Computed values

Within ωB97X-D3(BJ), the insertion reaction PtCl2(CO)2 + SiHCl → Pt(SiHCl2)Cl(CO)2 in the gas phase is found to have a Pt–Cl bond distance (reacting bond, first reactant) of 2.28 angstrom, a Mayer's bond order for the reacting platinum-chlorine bond in the first-listed reactant of 0.81 and a q(Pt) (Hirshfeld, reactant 1) of 0.33 e.